Calculated properties

At the r2SCAN+rVV10 level, the reaction O(surface) + F2(g) → 2 F(surface) + 1/2 O2(g) on rearranged form of fluorinated monoclinic HfO2(-111), with F, after replacing 0.8 O per nm² by 2 F each (1.31 nm² cell) (remark: not checked against measurements; a rebuilt layer, which a real surface needn't reach) shows an average ΔE of reaction over the coverage range from zero to the present coverage of -4.45 eV.
At the r2SCAN+rVV10 level, the reaction H2S(g) → S(surface) + H2(g) on clean Cu(111) surface after uptake of 4.6 S atoms/nm² (lateral cell area of 0.66 nm²) (remark: this method missed its lab check) shows an average ΔE of reaction over the coverage range from zero to the present coverage of -1.46 eV.
According to RPBE//r2SCAN+rVV10, the reaction HCl(g) → Cl(surface) + 1/2 H2(g) on bare buckled-dimer Si(100), p(2×2) cell, following chlorine adsorption to 5.1 × 10¹⁴ cm⁻² (lateral cell area of 1.18 nm²) (remark: r2SCAN+rVV10 missed its lab check on metals) has an average ΔE of reaction over the coverage range from zero to the present coverage of -1.46 eV.
At the r2SCAN+rVV10 level, the reaction F(g) → F(surface) on clean Al(111) surface after uptake of 21.8 F atoms/nm² (lateral cell area of 0.83 nm²) (remark: this method missed its lab check; a rebuilt layer, which a real surface needn't reach) shows an average ΔE of reaction over the coverage range from zero to the present coverage of -5.68 eV.